Calculated properties

reduced-density amorphous InGaZnO4 (ρ = 4.75 g cm⁻³), O atom (neighbours In at 2.16 Å (which has 5 O), Zn at 2.18 Å (4 O), In at 2.24 Å (5 O), In at 2.26 Å (6 O)), no defects, quench no. 1, restructured to lower energy, spectral broadening 1 eV, energy calibration based on the experimental peak position of ZnO / r2SCAN with half a core hole (remark: such values missed their lab check; a learned potential made the glass) / oxygen K-edge XAS onset (0.25 Mb cross-section threshold) 530.98 eV / center of mass of the O K-edge XAS spectrum between 528 and 548 eV 538.20 eV / oxygen K-edge absorption peak energy (1st of 3 peaks) 532.6 eV / E_peak (O K-edge XAS, 2nd of 3 peaks) 538.1 eV / O K-edge absorption peak energy (3rd of 3 peaks) 543.7 eV
amorphous In-Ga-Zn oxide (In:Ga:Zn = 1:1:4), mean spectrum of 8 random O atoms, defect-free, quenched sample 2, 1 eV broadening, energy scale calibrated to ZnO's measured peak / LAK with a full core hole on r2SCAN geometries (remark: such values missed their lab check; a learned potential made the glass) / oxygen K-edge XAS onset (0.25 Mb cross-section threshold) 532.09 eV / center of mass of the O K-edge XAS spectrum between 528 and 548 eV 538.49 eV / O K-edge XAS peak position (only peak) 534.4 eV
amorphous In-Ga-Zn-O (In:Ga:Zn = 1:2:1), mean spectrum of 8 random O atoms, defect-free, melt-quenched sample 2, broadened by 1 eV, energy scale aligned to the experimental peak of ZnO / LAK with a full core hole on r2SCAN geometries (remark: such values missed their lab check; a learned potential made the glass) / oxygen K-edge XAS onset (0.25 Mb cross-section threshold) 531.92 eV / center of mass of the O K-edge XAS spectrum between 528 and 548 eV 538.68 eV / oxygen K-edge absorption peak energy (1st of 2 peaks) 535.0 eV / E_peak (O K-edge XAS, 2nd of 2 peaks) 537.6 eV
amorphous In-Ga oxide (In:Ga = 1:1), O atom (neighbours Ga at 1.83 Å (which has 4 O), Ga at 1.86 Å (4 O), Ga at 1.96 Å (5 O)), defect-free, quenched sample 3, 1 eV broadening, energy scale calibrated to ZnO's measured peak / r2SCAN with half a core hole (remark: such values missed their lab check; a learned potential made the glass) / oxygen K-edge XAS onset (0.25 Mb cross-section threshold) 533.46 eV / center of mass of the O K-edge XAS spectrum between 528 and 548 eV 539.21 eV / oxygen K-edge absorption peak energy (1st of 3 peaks) 538.2 eV / E_peak (O K-edge XAS, 2nd of 3 peaks) 542.9 eV / O K-edge absorption peak energy (3rd of 3 peaks) 547.1 eV
amorphous In-Ga-Zn-O (In:Ga:Zn = 5:1:3), O atom (neighbours Ga at 1.89 Å (which has 4 O), Zn at 2.10 Å (4 O), In at 2.24 Å (6 O), In at 2.27 Å (6 O)), defect-free, melt-quenched sample 3, broadened by 1 eV, energy scale aligned to the experimental peak of ZnO / LAK with a full core hole on r2SCAN geometries (remark: such values missed their lab check; a learned potential made the glass) / oxygen K-edge XAS onset (0.25 Mb cross-section threshold) 531.99 eV / center of mass of the O K-edge XAS spectrum between 528 and 548 eV 538.21 eV / oxygen K-edge absorption peak energy (1st of 2 peaks) 534.7 eV / E_peak (O K-edge XAS, 2nd of 2 peaks) 538.4 eV